Relaxed structures from a DFT study of randomly placed Al vacancies in CoAl (Pm-3m); 11.8 per 100 lattice sites, or 24% of the Al sites, begun with parallel moments

They can include metastable forms, forms that only their symmetry keeps from distorting, and reference structures, such as a clean host or a free molecule. Many lattices were held, and may come from another functional. Learned potentials proposed many of the starting structures, and made any amorphous part.

A periodic cell (81 Al and 106 Co atoms, net moment 31.4 μB), relaxed in PBEsol with the lattice free:
187
Lattice="-0.0423 -10.9858 5.5084 2.7339 -5.5309 -11.1142 13.7229 2.8076 2.7706" pbc="T T T"
Al 4.023 -6.905 -9.698
Al 9.558 -4.181 -9.697
Co 2.673 -5.452 -8.394
Co 5.391 -8.208 -8.29
Co 5.404 -5.498 -8.324
Co 8.211 -5.524 -8.266
Co 10.919 -5.546 -8.288
Co 2.588 -8.308 -8.226
Al 4.038 -12.338 -7.039
Al 12.415 -4.16 -6.967
Al 6.818 -4.057 -6.968
Al 15.062 -4.143 -6.993
Al 4.07 -9.568 -6.885
Al 6.839 -9.575 -6.909
Al 9.568 -6.884 -6.852
Al 12.482 -6.876 -6.934
Al 9.555 -4.102 -6.88
Al 6.685 -6.837 -6.837
Al 4.01 -4.562 -6.668
Co 2.367 -11.105 -5.889
Co 2.526 -13.639 -5.721
Co 5.213 -2.611 -5.677
Co 5.41 -13.73 -5.615
Co 5.384 -10.993 -5.554
Co 8.265 -10.959 -5.58
Co 10.908 -10.834 -5.614
Co 10.994 -8.3 -5.571
Co 11.034 -5.5 -5.555
Co 8.123 -8.186 -5.497
Co 16.131 -8.007 -5.474
Co 8.114 -5.463 -5.468
Co 11.009 -2.737 -5.546
Co 13.83 -2.718 -5.549
Co 2.651 -8.449 -5.426
Co 5.365 -8.221 -5.386
Co 14.016 -5.678 -5.429
Co 8.031 -2.636 -5.357
Co 13.886 -8.359 -5.302
Co 5.808 -5.232 -5.131
Co 2.057 -4.63 -4.897
Al 3.863 -6.595 -4.571
Al 4.005 -15.123 -4.3
Al 3.905 -12.381 -4.279
Al 6.797 -15.116 -4.204
Al 6.853 -12.362 -4.214
Al 12.186 -12.305 -4.245
Al 6.803 -9.659 -4.159
Al 9.546 -9.572 -4.207
Al 9.583 -6.871 -4.173
Al 9.62 -4.085 -4.212
Al 12.477 -4.134 -4.196
Al 12.376 -1.339 -4.225
Al 12.355 -6.938 -4.144
Al 15.396 -3.884 -3.914
Co 6.152 -3.323 -3.743
Al 4.199 -1.725 -3.619
Co 13.737 -10.744 -3.028
Co 13.863 -8.501 -2.985
Co 2.761 -8.223 -3.007
Co 5.357 -8.149 -3.02
Co 8.041 -5.411 -2.983
Co 8.202 -2.58 -3.021
Co 13.682 -13.764 -2.91
Co 5.312 -11.031 -2.875
Co 2.782 -5.354 -2.906
Co 5.359 -5.411 -2.942
Co 10.968 -2.692 -2.853
Co 5.281 -13.733 -2.793
Co 8.21 -13.708 -2.834
Co 10.899 -13.744 -2.831
Co 8.286 -10.99 -2.8
Co 10.844 -10.928 -2.835
Co 10.936 -8.317 -2.783
Co 8.152 -8.233 -2.82
Co 10.996 -5.466 -2.82
Co 13.923 -5.536 -2.828
Co 13.797 -2.62 -2.792
Co 13.932 -0.148 -2.781
Co 2.815 -11.122 -2.721
Co 2.718 -13.898 -2.635
Co 4.163 -3.887 -1.635
Al 6.685 -1.452 -1.566
Al 6.758 -12.33 -1.505
Al 12.334 -12.328 -1.497
Al 15.021 -12.262 -1.52
Al 12.386 -6.898 -1.469
Al 1.385 -6.81 -1.5
Al 4.058 -6.825 -1.482
Al 6.773 -6.837 -1.524
Al 9.547 -6.845 -1.486
Al 6.763 -4.061 -1.479
Al 9.536 -4.051 -1.488
Al 12.427 -4.07 -1.479
Al 1.484 -3.993 -1.536
Al 9.568 -12.372 -1.411
Al 1.415 -9.666 -1.426
Al 6.818 -9.683 -1.43
Al 12.291 -9.665 -1.412
Al 4.101 -9.631 -1.441
Al 1.401 -1.376 -1.371
Al 9.564 -1.331 -1.418
Al 12.335 -1.32 -1.41
Al 15.112 -7.065 -1.349
Co 13.973 -2.574 -0.277
Co 2.914 -13.647 -0.154
Co 5.432 -8.204 -0.068
Co 8.187 -8.227 -0.107
Co 10.921 -8.229 -0.076
Co 13.791 -5.47 -0.112
Co 2.764 -5.379 -0.063
Co 5.4 -5.407 -0.079
Co 8.171 -5.426 -0.089
Co 10.958 -5.432 -0.091
Co 8.112 -2.674 -0.082
Co 8.02 -0.02 -0.074
Co 10.858 -10.996 -0.031
Co 13.783 -10.967 -0.043
Co 13.701 -8.296 -0.023
Co 2.717 -8.204 -0.035
Co 2.811 -2.691 -0.028
Co 5.373 -2.656 -0.039
Co 10.97 -2.668 -0.044
Co 5.544 -0.111 -0.012
Co 2.748 -0.014 -0.013
Co 10.97 0.021 0.023
Co 5.39 -11.192 0.074
Co 2.806 -11.137 0.051
Co 8.184 -11.24 0.181
Co 13.308 0.05 0.386
Al 12.415 -4.011 1.235
Al 6.801 -9.588 1.3
Al 9.541 -9.584 1.31
Al 6.822 -6.809 1.319
Al 9.545 -6.825 1.338
Al 12.345 -6.846 1.298
Al 1.29 -6.748 1.314
Al 9.571 -4.02 1.338
Al 9.464 -1.329 1.33
Al 1.347 -9.655 1.372
Al 4.083 -9.606 1.366
Al 12.32 -9.639 1.355
Al 15.092 -9.589 1.351
Al 4.102 -6.809 1.383
Al 1.288 -4.053 1.369
Al 4.09 -4.034 1.431
Al 6.803 -4.015 1.355
Al 9.553 1.365 1.379
Al 1.369 -12.586 1.474
Al 4.123 -1.327 1.459
Co 8.112 -11.15 2.53
Co 11.269 -0.126 2.505
Co 11.094 -2.552 2.625
Co 13.641 -2.505 2.614
Co 10.88 -11.002 2.673
Co 5.523 -10.904 2.718
Co 2.698 -8.19 2.74
Co 8.144 -8.222 2.744
Co 10.926 -8.212 2.739
Co 8.192 -5.397 2.734
Co 10.975 -5.427 2.687
Co 13.723 -5.435 2.697
Co 13.586 -0.003 2.664
Co 2.739 -11.012 2.766
Co 5.495 -8.209 2.768
Co 13.715 -8.246 2.763
Co 2.696 -5.419 2.765
Co 5.492 -5.404 2.78
Co 8.128 -2.66 2.784
Co 5.533 -2.677 2.852
Al 12.343 -3.993 4.04
Al 1.3 -9.598 4.114
Al 9.446 -9.631 4.115
Al 12.306 -9.64 4.077
Al 12.296 -6.806 4.134
Al 9.615 -4.004 4.08
Al 4.157 -9.636 4.167
Al 4.103 -6.813 4.162
Al 6.858 -6.77 4.152
Al 9.564 -6.798 4.174
Co 10.934 -8.269 5.521
Co 13.66 -8.28 5.508
Co 5.545 -8.204 5.52
Co 8.079 -8.231 5.51
Co 13.64 -5.362 5.494
Co 10.951 -5.269 5.615
Al 12.281 -6.847 6.827
Co 13.603 -8.218 8.207

A periodic cell (81 Al and 106 Co atoms, net moment 29.7 μB), relaxed in PBEsol with the lattice free:
187
Lattice="0.0021 -5.5152 11.076 -8.2626 8.2671 5.5336 -11.0156 -8.2655 -2.7675" pbc="T T T"
Al -9.671 -6.836 -1.421
Co -13.431 -5.673 -0.433
Co -11.035 -5.351 -0.077
Co -11.071 -8.167 -0.04
Co -8.428 -5.343 -0.027
Co -8.35 -2.868 0.001
Co -5.498 -2.768 0.017
Al -15.147 -4.257 1.283
Al -1.363 -1.334 1.339
Al -9.65 -6.818 1.383
Al -6.9 -4.161 1.407
Al -4.098 -4.143 1.427
Al -12.346 -1.508 1.41
Al -9.64 -1.414 1.389
Al -6.931 -1.425 1.393
Al -4.102 -1.399 1.396
Al -12.355 -6.815 1.515
Al -12.423 -4.221 1.481
Co -5.57 2.555 2.517
Co -5.533 0.145 2.617
Co -2.695 0.187 2.611
Co -16.53 -2.906 2.725
Co -8.203 0.097 2.732
Co -8.313 -8.224 2.789
Co -5.528 -5.5 2.795
Co -10.833 -2.951 2.793
Co -13.844 -2.871 2.792
Co -5.532 -2.774 2.797
Co -2.693 -2.729 2.762
Co -16.576 0.014 2.755
Co -13.754 -0.029 2.804
Co -11.025 -0.014 2.763
Co -10.973 -8.121 2.916
Co -8.337 -2.989 2.92
Co -8.2 2.976 2.928
Co -10.755 -5.472 3.019
Co -8.481 -5.282 3.013
Co -13.98 -5.669 3.12
Al -9.624 -9.672 4.143
Al -6.901 -6.889 4.147
Al -4.116 -4.13 4.14
Al -17.946 -1.436 4.127
Al -15.217 -1.439 4.14
Al -12.371 -1.422 4.136
Al -9.618 -1.332 4.143
Al -6.848 -1.305 4.124
Al -4.101 -1.278 4.105
Al -15.159 1.41 4.143
Al -9.686 1.402 4.11
Al -4.097 1.399 4.07
Al -12.396 4.142 4.139
Al -12.364 -9.67 4.163
Al -12.384 -4.142 4.184
Al -1.362 -1.275 4.205
Al -6.871 1.486 4.23
Co -10.847 -5.659 5.28
Co -8.416 -5.416 5.307
Co -8.26 -2.965 5.273
Co -13.784 -8.151 5.428
Co -10.982 -8.16 5.412
Co -13.852 -5.644 5.368
Co -8.434 3.041 5.396
Co -8.448 5.288 5.393
Co -10.903 -11.129 5.509
Co -8.323 -8.235 5.504
Co -5.531 -5.491 5.484
Co -13.812 -2.811 5.501
Co -10.895 -2.787 5.499
Co -5.534 -2.752 5.468
Co -2.758 -2.722 5.531
Co -16.566 0.016 5.531
Co -13.775 0.013 5.508
Co -11.012 0.021 5.496
Co -8.276 0.007 5.527
Co -13.748 2.75 5.518
Co -10.802 2.965 5.525
Co -10.852 5.361 5.541
Co -16.557 -2.854 5.551
Co -5.471 0.091 5.581
Co -2.771 0.135 5.663
Co -5.304 2.788 5.714
Al -12.399 -9.614 6.827
Al -12.371 -4.2 6.844
Al -9.706 -9.674 6.942
Al -12.365 -6.908 6.905
Al -6.906 -6.88 6.909
Al -4.111 -6.915 6.933
Al -15.135 -4.176 6.921
Al -9.651 -4.115 6.94
Al -6.905 -4.132 6.888
Al -4.161 -4.125 6.915
Al -1.36 -4.144 6.926
Al -17.952 -1.373 6.894
Al -15.185 -1.416 6.941
Al -12.342 -1.401 6.877
Al -6.933 -1.383 6.916
Al -4.162 -1.378 6.919
Al -15.214 1.441 6.911
Al -12.344 1.41 6.874
Al -9.59 1.377 6.93
Al -6.947 1.414 6.931
Al -6.936 4.128 6.945
Al -15.143 -6.884 6.989
Al -9.666 -6.908 6.972
Co -5.25 2.761 8.041
Co -11.016 -13.692 8.323
Co -8.35 -11.012 8.292
Co -8.303 -8.302 8.32
Co -5.486 -8.285 8.291
Co -8.274 -5.512 8.326
Co -5.495 -5.483 8.33
Co -16.654 -5.405 8.334
Co -2.788 -5.441 8.339
Co -16.655 -2.907 8.291
Co -19.196 -2.838 8.296
Co -13.718 -2.81 8.306
Co -11.066 -2.806 8.308
Co -2.789 -2.799 8.328
Co -8.285 -2.707 8.299
Co -5.528 -2.743 8.345
Co -13.792 0.002 8.273
Co -10.917 -0.022 8.256
Co -5.473 0.049 8.279
Co -10.902 2.774 8.295
Co -8.331 2.845 8.342
Co -8.326 5.476 8.306
Co -11.036 -8.42 8.449
Co -13.731 -8.324 8.35
Co -13.701 -5.506 8.365
Co -11.057 -5.501 8.365
Co -8.295 -0.056 8.36
Co -11.321 -10.794 8.73
Al -12.321 1.367 9.635
Al -6.882 1.441 9.593
Al -6.901 -9.664 9.653
Al -12.362 -6.956 9.743
Al -15.206 -6.889 9.715
Al -9.631 -6.895 9.731
Al -6.876 -6.897 9.72
Al -4.096 -6.848 9.745
Al -15.117 -4.14 9.724
Al -9.676 -4.111 9.723
Al -6.885 -4.098 9.684
Al -1.302 -4.075 9.722
Al -15.192 -1.451 9.687
Al -12.381 -1.354 9.668
Al -9.666 -1.417 9.701
Al -4.156 -1.404 9.692
Al -9.636 4.143 9.722
Co -10.873 -8.607 10.986
Co -8.262 0.016 10.956
Co -5.55 -0.011 11.014
Co -13.727 -8.374 11.059
Co -13.704 -5.53 11.073
Co -11.05 -5.489 11.091
Co -8.236 -5.474 11.132
Co -16.648 -5.431 11.101
Co -16.672 -2.903 11.094
Co -13.663 -2.777 11.062
Co -11.14 -2.767 11.085
Co -8.204 -2.763 11.067
Co -2.754 -2.845 11.143
Co -13.759 -0.02 11.077
Co -10.993 0.031 11.071
Co -10.98 2.731 11.059
Co -8.03 2.945 11.067
Co -5.451 -5.395 11.176
Co -2.928 -5.121 11.23
Co -5.277 -3.139 11.211
Al -6.873 -1.407 12.34
Al -15.15 -6.907 12.432
Al -15.149 -1.425 12.411
Al -9.694 -1.383 12.427
Al -15.148 -4.135 12.477
Al -12.387 -4.138 12.531
Al -9.606 -4.055 12.487
Al -4.133 -1.391 12.454
Al -6.918 1.318 12.49
Al -9.56 1.404 12.46
Co -13.712 -2.749 13.851
Co -11.048 -2.694 13.898
Co -5.567 -0.103 13.866
Co -10.969 -0.022 13.892
Co -8.129 2.87 13.875
Co -8.277 -0.202 14.032
Al -9.661 1.485 15.217
Al -6.907 1.33 15.28
